DFT results

Task: estimate the r²SCAN with semicore states result for an O atom (bonded to 2 In, 1 Ga and 1 Zn at 1.80 to 2.37 Å) in amorphous InGaZnO4 (defect-free, quenched sample 7) (remark: such values missed their lab check; a learned potential made the glass; the sign means little, as η is near 1).
Answer: nuclear quadrupole coupling constant C_Q of ¹⁷O -3.53 MHz

Task: estimate the LAK on r²SCAN geometries result for an O atom (bonded to 2 In and 1 Ga; 3.17 Å from the defect) at an O vacancy (charge 0; the missing O was bonded to 1 In, 2 Ga and 1 Zn; nearest metals Ga at 1.6 Å, In at 1.7 Å, Ga at 2.5 Å, Zn at 2.6 Å and In at 3.8 Å) in amorphous In-Ga-Zn-O (In:Ga:Zn = 1:2:1) (remark: such values missed their lab check; a learned potential made the glass).
Answer: nuclear quadrupole coupling constant C_Q of ¹⁷O 3.11 MHz

Q: What does DFT-r2SCAN give for an O atom (bonded to 3 In; to 3 In and 1 Zn without the defect; 3.98 Å from the defect) at interstitial H (charge -1; as a hydroxyl; nearest metals Zn at 2.5 Å, In at 2.7 Å, Zn at 2.7 Å, In at 3.0 Å and Ga at 3.1 Å) in amorphous In-Ga-Zn-O (In:Ga:Zn = 2:2:1) (remark: such values missed their lab check; a learned potential made the glass; metals trap two of the electrons, and in HSE06 such forms are almost never as stable as charge +1)?
A: The nuclear quadrupole coupling constant C_Q of ¹⁷O is 4.39 MHz and the EFG tensor asymmetry is 0.17.

Task: estimate the LAK on r²SCAN geometries result for an O atom (bonded to 2 In and 1 Ga; 3.20 Å from the defect) at an O vacancy holding one H (charge -1; as H on metal; the missing O was bonded to 4 In; nearest metals In at 1.7 Å, In at 1.9 Å, In at 2.2 Å, In at 3.1 Å and In at 3.7 Å) in amorphous In-Ga-Zn-O (In:Ga:Zn = 10:1:1) (remark: such values missed their lab check; a learned potential made the glass; it may ionize in a larger cell; metals trap two of the electrons, and in HSE06 such forms are almost never as stable as charge +1).
Answer: nuclear quadrupole coupling constant C_Q of ¹⁷O 3.06 MHz

Q: What does HSE06 on r²SCAN geometries give for an O atom (bonded to 4 Zn; 3.29 Å from the defect) at an O vacancy (charge +2; the missing O was bonded to 4 Zn; nearest metals Zn at 2.4 Å, Zn at 2.5 Å, Zn at 2.5 Å, Zn at 2.6 Å and Zn at 2.8 Å) in a-In-Zn-O (cation ratio In:Zn = 1:3) (remark: such values missed their lab check; a learned potential made the glass; the sign means little, as η is near 1)?
A: The nuclear quadrupole coupling constant C_Q of ¹⁷O is 2.14 MHz.

Q: What does HSE06 on r²SCAN geometries give for an O atom (bonded to 2 In and 1 Zn; to 2 In, 1 Ga and 1 Zn without the defect; 2.02 Å from the defect) at an O vacancy (charge +2; the missing O was bonded to 3 In and 1 Zn; nearest metals Zn at 1.9 Å, In at 2.3 Å, In at 2.4 Å, In at 2.6 Å and In at 3.4 Å) in amorphous In-Ga-Zn-O (In:Ga:Zn = 3:1:2) (remark: such values missed their lab check; a learned potential made the glass; includes a lasting rearrangement of the glass; the sign means little, as η is near 1)?
A: The nuclear quadrupole coupling constant C_Q of ¹⁷O is 4.08 MHz.

Task: estimate the HSE06 on r²SCAN geometries result for an O atom (neighbours Ga at 2.01 Å (which has 5 O), In at 2.03 Å (4 O), In at 2.27 Å (5 O), In at 2.27 Å (5 O); 2.59 Å from the defect) at an O vacancy (charge 0; the missing O was bonded to 4 In; nearest metals In at 1.7 Å, In at 1.9 Å, In at 2.4 Å, In at 2.7 Å and In at 3.6 Å) in amorphous In-Ga-Zn-O (In:Ga:Zn = 2:1:1) (remark: such values missed their lab check; a learned potential made the glass).
Answer: nuclear quadrupole coupling constant C_Q of ¹⁷O -2.26 MHz and EFG tensor asymmetry 0.52

Task: estimate the LAK on r²SCAN geometries result for an O atom (bonded to 2 Ga and 1 Zn; 3.60 Å from the defect) at an O vacancy (charge +2; the missing O was bonded to 2 In and 1 Zn; nearest metals In at 2.2 Å, In at 2.5 Å, Zn at 2.7 Å, Ga at 3.4 Å and Ga at 3.5 Å) in amorphous In-Ga-Zn oxide (In:Ga:Zn = 1:3:2) (remark: such values missed their lab check; a learned potential made the glass; includes a lasting rearrangement of the glass).
Answer: nuclear quadrupole coupling constant C_Q of ¹⁷O 5.52 MHz